Computed values

tetragonal Al2Hf2Sc (P4/mbm) by r2SCAN → elastic constant C11 183 GPa, elastic constant C12 56.5 GPa, elastic constant C13 81.4 GPa, elastic constant C33 158 GPa, elastic constant C44 105 GPa, elastic constant C66 72.6 GPa
rhombohedral YLaAsSe (R3m) by r2SCAN+rVV10 → elastic constant C11 137 GPa, elastic constant C12 39.8 GPa, elastic constant C13 58.2 GPa, elastic constant C33 117 GPa, elastic constant C44 65.7 GPa, elastic constant C14 24.3 GPa
orthorhombic Rh2CaB2 (Fddd) by r2SCAN → elastic constant C44 61.6 GPa, elastic constant C55 74.3 GPa, elastic constant C66 76.4 GPa
Sc4GeBiTe2 (P2/m) by r2SCAN+rVV10 → elastic constant C44 56.2 GPa, elastic constant C55 52.8 GPa, elastic constant C66 44.3 GPa, elastic constant C15 -13.9 GPa, elastic constant C25 14.8 GPa, elastic constant C35 -0.5 GPa
orthorhombic CuIrCa (Imma) by r2SCAN → elastic constant C44 58.5 GPa, elastic constant C55 68.3 GPa, elastic constant C66 41.5 GPa
tetragonal Rh2Mg2Ge (P4/mbm) by r2SCAN → elastic constant C11 203 GPa, elastic constant C12 159 GPa, elastic constant C13 66.9 GPa, elastic constant C33 151 GPa, elastic constant C44 44.5 GPa, elastic constant C66 79.7 GPa
monoclinic Tl2TeO3 (P21/c) by r2SCAN+rVV10 → elastic constant C44 17.4 GPa, elastic constant C55 11.3 GPa, elastic constant C66 22.7 GPa, elastic constant C15 0.6 GPa, elastic constant C25 2.7 GPa, elastic constant C35 3.0 GPa
Cu3TiO4 (C2/m) by r2SCAN+U → elastic constant C46 -7.4 GPa
triclinic WMg2AgO6 (P1) by r2SCAN → elastic constant C44 41.3 GPa, elastic constant C55 56.1 GPa, elastic constant C66 63.3 GPa, elastic constant C14 -2.2 GPa, elastic constant C15 -11.7 GPa, elastic constant C16 11.1 GPa
orthorhombic Pb3Li14K2O14 (Immm) by r2SCAN → elastic constant C11 167 GPa, elastic constant C12 48.1 GPa, elastic constant C13 61.5 GPa, elastic constant C22 122 GPa, elastic constant C23 41.1 GPa, elastic constant C33 130 GPa
monoclinic Ga3CuMg3 (C2/m) by r2SCAN → elastic constant C46 4.1 GPa
Ti8VBi2 (C2/m) by r2SCAN → elastic constant C44 51.8 GPa, elastic constant C55 37.6 GPa, elastic constant C66 49.2 GPa, elastic constant C15 2.7 GPa, elastic constant C25 7.9 GPa, elastic constant C35 1.5 GPa
Ta2OTe4Br10 (P-1) by r2SCAN+rVV10 → elastic constant C24 5.1 GPa, elastic constant C25 0.9 GPa, elastic constant C26 0.2 GPa, elastic constant C34 2.2 GPa, elastic constant C35 3.1 GPa, elastic constant C36 0.2 GPa
tetragonal Ga2InAg3Se6 (I-4) by r2SCAN+rVV10 → elastic constant C16 0.7 GPa
monoclinic ZnPdLa2 (P21/m) by r2SCAN → elastic constant C44 13.6 GPa, elastic constant C55 5.9 GPa, elastic constant C66 19.3 GPa, elastic constant C15 1.7 GPa, elastic constant C25 2.6 GPa, elastic constant C35 4.0 GPa
orthorhombic Sn4Ga2In (Cmmm) by r2SCAN → elastic constant C11 82.8 GPa, elastic constant C12 26.5 GPa, elastic constant C13 27.8 GPa, elastic constant C22 58.7 GPa, elastic constant C23 52.5 GPa, elastic constant C33 80.0 GPa
orthorhombic VSnCuS4 (Imma) by r2SCAN → elastic constant C11 133 GPa, elastic constant C12 49.9 GPa, elastic constant C13 54.5 GPa, elastic constant C22 149 GPa, elastic constant C23 73.3 GPa, elastic constant C33 139 GPa
rhombohedral NiPbF6 (R-3) by r2SCAN+U → elastic constant C11 56.1 GPa, elastic constant C12 0.1 GPa, elastic constant C13 29.9 GPa, elastic constant C33 84.2 GPa, elastic constant C44 44.3 GPa, elastic constant C14 -19.6 GPa
La4PTe3 (Cmmm) by r2SCAN+rVV10 → elastic constant C44 19.4 GPa, elastic constant C55 68.9 GPa, elastic constant C66 19.5 GPa
rhombohedral NiKAsO4 (R-3) by r2SCAN+U → elastic constant C15 1.0 GPa
monoclinic LuRbP2O7 (P21/c) by r2SCAN → elastic constant C44 18.6 GPa, elastic constant C55 20.1 GPa, elastic constant C66 54.6 GPa, elastic constant C15 7.5 GPa, elastic constant C25 6.6 GPa, elastic constant C35 -4.1 GPa
monoclinic RuCoLa2 (P21/m) by r2SCAN → elastic constant C44 6.2 GPa, elastic constant C55 17.0 GPa, elastic constant C66 14.2 GPa, elastic constant C15 9.3 GPa, elastic constant C25 -1.0 GPa, elastic constant C35 1.3 GPa
BaAg2F4 (I41/a) by r2SCAN → elastic constant C11 52.0 GPa, elastic constant C12 28.7 GPa, elastic constant C13 36.5 GPa, elastic constant C33 65.4 GPa, elastic constant C44 10.6 GPa, elastic constant C66 6.9 GPa
cubic Na3SbSe3 (P213) by r2SCAN+rVV10 → elastic constant C11 40.9 GPa, elastic constant C12 15.0 GPa, elastic constant C44 13.2 GPa